{"compound": "Al7P5As2", "space_group": "#160", "method": "DFT-PBEsol", "transverse speed of sound in a polycrystal [km/s]": 3.977, "elastic Debye temperature [K]": 477.0}
{"compound": "C2NbMo3", "space_group": "#164", "method": "DFT-PBEsol", "transverse speed of sound in a polycrystal [km/s]": 4.162, "elastic Debye temperature [K]": 592.0}
{"compound": "Ba5N2S2", "space_group": "#12", "method": "hybrid DFT (HSE06)", "transverse speed of sound in a polycrystal [km/s]": 1.775, "elastic Debye temperature [K]": 191.0}
{"compound": "BiAlTe3", "space_group": "#11", "method": "DFT-PBEsol", "transverse speed of sound in a polycrystal [km/s]": 1.522, "elastic Debye temperature [K]": 161.0}
{"compound": "LiTl4Br3I2", "space_group": "#12", "method": "hybrid DFT (HSE06)", "transverse speed of sound in a polycrystal [km/s]": 0.973, "elastic Debye temperature [K]": 95.04}
{"compound": "Na3VS2Se2", "space_group": "#42", "method": "DFT-PBEsol", "transverse speed of sound in a polycrystal [km/s]": 1.696, "elastic Debye temperature [K]": 200.4}
{"compound": "Po3SeS5", "space_group": "P1", "method": "PET-MAD-S 1.6+D3(BJ) (machine-learned potential)", "transverse speed of sound in a polycrystal [km/s]": 1.475, "elastic Debye temperature [K]": 162.7}
{"compound": "Ga4NP2Sb", "space_group": "#25", "method": "hybrid DFT (HSE06)", "transverse speed of sound in a polycrystal [km/s]": 3.173, "elastic Debye temperature [K]": 389.6}
{"compound": "Y3BiSe4F4", "space_group": "P3m1", "method": "rVV10", "transverse speed of sound in a polycrystal [km/s]": 2.360, "elastic Debye temperature [K]": 289.5}
{"compound": "LuCN2F", "space_group": "#63", "method": "DFT-PBEsol", "transverse speed of sound in a polycrystal [km/s]": 2.863, "elastic Debye temperature [K]": 424.7}
{"compound": "BaSrCa2Sn2", "space_group": "Pmn21", "method": "DFT-PBEsol", "transverse speed of sound in a polycrystal [km/s]": 2.148, "elastic Debye temperature [K]": 216.3}
{"compound": "Au6Sb3Te2Se", "space_group": "Cm", "method": "PET-OMAD-S (machine-learned potential)", "transverse speed of sound in a polycrystal [km/s]": 1.315, "elastic Debye temperature [K]": 156.4}
{"compound": "Pt4Al3GaGe4", "space_group": "#215", "method": "PET-MAD-S 1.6 (machine-learned potential)", "transverse speed of sound in a polycrystal [km/s]": 1.594, "elastic Debye temperature [K]": 207.4}
{"compound": "Cd2Zn2S3Se", "space_group": "#35", "method": "BEEF-vdW", "transverse speed of sound in a polycrystal [km/s]": 2.161, "elastic Debye temperature [K]": 249.1}
{"compound": "Cd2ZnHgTe4", "space_group": "#6", "method": "Stillinger-Weber (force field)", "transverse speed of sound in a polycrystal [km/s]": 1.709, "elastic Debye temperature [K]": 178.7}
{"compound": "LaLuIr4B4N2", "space_group": "#65", "method": "HISS", "transverse speed of sound in a polycrystal [km/s]": 2.905, "elastic Debye temperature [K]": 420.4}
{"compound": "Sr2Au2ZnSi5", "space_group": "#38", "method": "DFT-PBEsol", "transverse speed of sound in a polycrystal [km/s]": 2.320, "elastic Debye temperature [K]": 288.3}
{"compound": "InAl4Sb3As2", "space_group": "I-4m2", "method": "hybrid DFT (HSE06)", "transverse speed of sound in a polycrystal [km/s]": 2.778, "elastic Debye temperature [K]": 303.6}
{"compound": "MgHgSn2As3P", "space_group": "P1", "method": "MACE-MPA-0 (machine-learned potential)", "transverse speed of sound in a polycrystal [km/s]": 1.655, "elastic Debye temperature [K]": 182.8}
{"compound": "In3Al4P7", "space_group": "#160", "method": "DFT-PBEsol", "transverse speed of sound in a polycrystal [km/s]": 3.317, "elastic Debye temperature [K]": 390.1}
{"compound": "Ca2SiO4", "space_group": "#55", "method": "DFT-PBEsol", "transverse speed of sound in a polycrystal [km/s]": 4.788, "elastic Debye temperature [K]": 713.4}
{"compound": "ordered FeSi0.25Ge0.75", "space_group": "#229", "method": "vdW-DF2", "transverse speed of sound in a polycrystal [km/s]": 1.888, "elastic Debye temperature [K]": 273.2}
{"compound": "B2NP", "space_group": "#115", "method": "vdW-DF3-opt2", "transverse speed of sound in a polycrystal [km/s]": 8.070, "elastic Debye temperature [K]": 1286}
{"compound": "K4Na2Li2Te3Se", "space_group": "Fmm2", "method": "PET-OMat-S (machine-learned potential)", "transverse speed of sound in a polycrystal [km/s]": 1.863, "elastic Debye temperature [K]": 194.3}
{"compound": "ordered In0.2Al0.8N", "space_group": "#44", "method": "DFT (r2SCAN)", "transverse speed of sound in a polycrystal [km/s]": 5.115, "elastic Debye temperature [K]": 754.2}
{"compound": "Tl2GeSeTe", "space_group": "P21/m", "method": "DFT-PBEsol", "transverse speed of sound in a polycrystal [km/s]": 1.150, "elastic Debye temperature [K]": 124.1}
{"compound": "BaBSe3", "space_group": "#1", "method": "DFT (r2SCAN)", "transverse speed of sound in a polycrystal [km/s]": 1.532, "elastic Debye temperature [K]": 165.1}
{"compound": "Nb3CrC4", "space_group": "#221", "method": "SevenNet-0 (machine-learned potential)", "transverse speed of sound in a polycrystal [km/s]": 4.256, "elastic Debye temperature [K]": 638.2}
{"compound": "TaV5N3", "space_group": "#8", "method": "PET-OMat-S (machine-learned potential)", "transverse speed of sound in a polycrystal [km/s]": 3.735, "elastic Debye temperature [K]": 557.7}
{"compound": "Au3AlRh2S6", "space_group": "#12", "method": "PET-OMAD-S (machine-learned potential)", "transverse speed of sound in a polycrystal [km/s]": 2.044, "elastic Debye temperature [K]": 258.7}
{"compound": "CoPt5Cu6", "space_group": "#189", "method": "EAM (force field)", "transverse speed of sound in a polycrystal [km/s]": 1.809, "elastic Debye temperature [K]": 261.5}
{"compound": "K2RbSc3Te6", "space_group": "Cm", "method": "PET-OMat-S (machine-learned potential)", "transverse speed of sound in a polycrystal [km/s]": 1.963, "elastic Debye temperature [K]": 200.9}